InGaZnO₄ (amorphous, low density, 5.24 g/cm³), Zn atom (bonded to 4 O at 1.91 to 2.09 Å), no defects, quench #8
functional: r2SCAN meta-GGA
remark: such values missed their lab check; a learned potential made the glass
quadrupole coupling C_Q of ⁶⁷Zn: 24.9 MHz
field-gradient asymmetry η: 0.82

amorphous In-Ga-Zn-O (In:Ga:Zn = 3:1:2), Zn atom (bonded to 4 O; 3.05 Å from the defect) at an O vacancy holding one H (charge -1; as H on metal; the missing O was bonded to 2 In and 2 Zn; nearest metals In at 1.3 Å, In at 1.7 Å, In at 2.8 Å, Zn at 3.8 Å and Ga at 3.8 Å)
functional: HSE06 on r2SCAN geometries
remark: such values missed their lab check; a learned potential made the glass; metals trap two of the electrons, and in HSE06 such forms are almost never as stable as charge +1
quadrupole coupling C_Q of ⁶⁷Zn: 16.2 MHz

amorphous Ga-Zn oxide (Ga:Zn = 1:5), Zn atom (bonded to 4 O; to 5 O without the defect; 3.99 Å from the defect) at an O vacancy (charge +2; the missing O was bonded to 4 Zn; nearest metals Zn at 1.9 Å, Zn at 2.4 Å, Zn at 2.7 Å, Zn at 2.8 Å and Ga at 3.1 Å)
functional: LAK on r2SCAN geometries
remark: such values missed their lab check; a learned potential made the glass; includes a lasting rearrangement of the glass; the sign means little, as η is near 1
quadrupole coupling C_Q of ⁶⁷Zn: 20.9 MHz

amorphous In-Ga-Zn-O (In:Ga:Zn = 5:1:3), Zn atom (bonded to 5 O at 1.93 to 2.37 Å), no defects, quench #2
functional: LAK on r2SCAN geometries
remark: such values missed their lab check; a learned potential made the glass
quadrupole coupling C_Q of ⁶⁷Zn: 16.4 MHz

a-InZnO (In:Zn = 1:1), Zn atom (bonded to 5 O; 3.86 Å from the defect) at an O vacancy (charge 0; the missing O was bonded to 1 In and 3 Zn; nearest metals In at 1.5 Å, Zn at 1.7 Å, Zn at 2.4 Å, Zn at 2.4 Å and In at 3.4 Å)
functional: LAK on r2SCAN geometries
remark: such values missed their lab check; a learned potential made the glass
quadrupole coupling C_Q of ⁶⁷Zn: 21.5 MHz

a-InZnO (In:Zn = 1:5), Zn atom (bonded to 4 O; 2.45 Å from the defect) at interstitial H (charge +1; as a hydroxyl; nearest metals Zn at 2.4 Å, Zn at 2.4 Å, Zn at 2.4 Å, Zn at 2.5 Å and Zn at 2.5 Å)
functional: HSE06 on r2SCAN geometries
remark: such values missed their lab check; a learned potential made the glass
quadrupole coupling C_Q of ⁶⁷Zn: 8.1 MHz

amorphous In-Ga-Zn oxide (In:Ga:Zn = 1:1:4), Zn atom (bonded to 4 O at 1.92 to 1.99 Å), defect-free, quenched sample 4
functional: r2SCAN with semicore states
remark: such values missed their lab check; a learned potential made the glass
quadrupole coupling C_Q of ⁶⁷Zn: -20.7 MHz

amorphous In-Zn oxide (In:Zn = 1:3), Zn atom (bonded to 4 O; 3.27 Å from the defect) at an O vacancy holding one H (charge -1; as H on metal; the missing O was bonded to 1 In and 3 Zn; nearest metals In at 1.4 Å, Zn at 1.8 Å, Zn at 2.1 Å, Zn at 2.7 Å and Zn at 3.3 Å)
functional: HSE06 on r2SCAN geometries
remark: such values missed their lab check; a learned potential made the glass; it may ionize in a larger cell; metals trap two of the electrons, and in HSE06 such forms are almost never as stable as charge +1
quadrupole coupling C_Q of ⁶⁷Zn: 20.1 MHz

amorphous In-Ga-Zn-O (In:Ga:Zn = 1:1:2), Zn atom (bonded to 4 O; 3.57 Å from the defect) at interstitial H (charge -1; as a hydroxyl; nearest metals Zn at 2.4 Å, Zn at 2.5 Å, In at 2.7 Å, Zn at 2.8 Å and Zn at 3.3 Å)
functional: r2SCAN meta-GGA
remark: such values missed their lab check; a learned potential made the glass; metals trap two of the electrons, and in HSE06 such forms are almost never as stable as charge +1; includes a lasting rearrangement of the glass
quadrupole coupling C_Q of ⁶⁷Zn: 17.8 MHz
field-gradient asymmetry η: 0.60

amorphous In-Ga-Zn oxide (In:Ga:Zn = 1:3:6), Zn atom (with a share of the trapped electrons; neighbours O at 1.94, 2.02 and 2.49 Å; nearest metal Zn at 2.49 Å; 4.71 Å from the defect) at an O vacancy holding one H (charge -1; as H on metal; the missing O was bonded to 1 In and 2 Zn; nearest metals Zn at 1.8 Å, In at 2.1 Å, Zn at 2.8 Å, Zn at 2.8 Å and Zn at 3.0 Å)
functional: LAK on r2SCAN geometries
remark: such values missed their lab check; a learned potential made the glass; it may ionize in a larger cell; metals trap two of the electrons, and in HSE06 such forms are almost never as stable as charge +1
quadrupole coupling C_Q of ⁶⁷Zn: 35.6 MHz
field-gradient asymmetry η: 0.49

a-GaZnO (Ga:Zn = 1:2), Zn atom (with a share of the trapped electrons; neighbours O at 1.98, 2.00 and 2.07 Å; nearest metal Ga at 2.35 Å; 5.37 Å from the defect) at an O vacancy holding one H (charge -1; as H on metal; the missing O was bonded to 2 Ga and 1 Zn; nearest metals Zn at 1.6 Å, Ga at 1.8 Å, Zn at 3.0 Å, Ga at 3.2 Å and Zn at 3.3 Å)
functional: LAK on r2SCAN geometries
remark: such values missed their lab check; a learned potential made the glass; metals trap two of the electrons, and in HSE06 such forms are almost never as stable as charge +1; the sign means little, as η is near 1
quadrupole coupling C_Q of ⁶⁷Zn: -19.7 MHz
field-gradient asymmetry η: 0.96

amorphous In-Ga-Zn oxide (In:Ga:Zn = 4:2:3), Zn atom (bonded to 4 O; 2.69 Å from the defect) at interstitial H (charge +1; as a hydroxyl; nearest metals Ga at 2.4 Å, Zn at 2.5 Å, In at 2.5 Å, Zn at 2.7 Å and In at 2.7 Å)
functional: HSE06 on r2SCAN geometries
remark: such values missed their lab check; a learned potential made the glass
quadrupole coupling C_Q of ⁶⁷Zn: 26.4 MHz